Within rev-vdW-DF2//r2SCAN+rVV10, CHF3 on Si(100)-(2×1) bearing a NH2–H pair on every dimer in the same-side (non-alternating) arrangement along the row (molecularly adsorbed at 0.85 per nm²) (remark: not checked against measurements) is found to have an E_ads (negative for stable adsorption) of -0.24 eV.